According to HSE06 at r²SCAN's lattice, Be on Si's site next to P on Si's site in 4H-SiC in P63mc (4H polytype, charge 0, C1 symmetry, local vibrational mode: the 3rd highest of 3, mainly a stretch of C-Be, in a phonon gap) (remark: its lab check passed, but had no case like this) has a harmonic wavenumber of 689 cm-1.
According to HSE06 ΔSCF on r²SCAN+rVV10 geometries, a C atom (in CH2O; bonded to 2 H and O, and to Si of the surface) of reacted HCHO (inserted into a surface Si-Si bond) on Si(100)-(2×1) slab with one OH at the same end of every dimer in a row and one H at the opposite end (adsorbate coverage of 0.85 per nm²) (remark: the surface is metastable, as it has a lower form; other products may be lower) has a core-level C 1s binding energy (from the vacuum level of the adsorbate-free surface, calibrated to one measured line) of 290.23 eV.
At the HSE06 on r²SCAN geometries level, an H atom (of a hydroxyl; nearest O at 1.000 and 1.67 Å; its O has Ga at 2.00 Å (which has 5 O), In at 2.13 Å (5 O), In at 2.47 Å (5 O)) at interstitial H (charge +1; as a hydroxyl; nearest metals Zn at 2.5 Å, Ga at 2.5 Å, Zn at 2.5 Å, In at 2.7 Å and In at 2.7 Å) in amorphous oxide with a metal composition of In:Ga:Zn = 2:1:2 (remark: such values missed their lab check, which had only other elements; a learned potential made the glass; includes a lasting rearrangement of the glass) shows a quadrupole coupling C_Q of ²H of 0.194 MHz and a field-gradient asymmetry η of 0.05.
At the ωB97X-D3(BJ) level, the bimolecular gas-phase exchange InH2(CH3) + SiH4 → InH3 + SiH3CH3 shows a reaction entropy at 298 K and 1 bar of -13.3 J/(mol K) and a zero-point contribution to the reaction enthalpy of 0.0 kJ/mol.